Computed values

As6Ge2Ni3Si3 [I-43m, #217] / DFT (PBE) / calculated band gap on the k-point mesh, which may exceed the true gap (0 if below 0.1 eV) 0.00 eV
Cu4Ga4V5 [I4/m, #87] / DFT (PBE) / calculated band gap on the k-point mesh, which may exceed the true gap (0 if below 0.1 eV) 0.00 eV
Co7NiP4 [Pm, #6] / DFT (PBE) / calculated band gap on the k-point mesh, which may exceed the true gap (0 if below 0.1 eV) 0.00 eV
CoPTb4 [P4/mcc, #124] / DFT (PBE) (remark: 4f levels left out) / calculated band gap on the k-point mesh, which may exceed the true gap (0 if below 0.1 eV) 0.00 eV
InMn2Nd2 [P4/mbm, #127] / DFT (PBE) (remark: 4f levels left out) / calculated band gap on the k-point mesh, which may exceed the true gap (0 if below 0.1 eV) 0.00 eV
K4Mn2O5Rb2 [P4_2/mnm, #136] / PBE+U / calculated band gap on the k-point mesh, which may exceed the true gap (0 if below 0.1 eV) 0.70 eV
AgNbNiO4 [P4_322, #95] / PBE+U / calculated band gap on the k-point mesh, which may exceed the true gap (0 if below 0.1 eV) 1.74 eV
F6NaPdV [P31c, #159] / r2SCAN meta-GGA / calculated band gap on the k-point mesh, which may exceed the true gap (0 if below 0.1 eV) 0.00 eV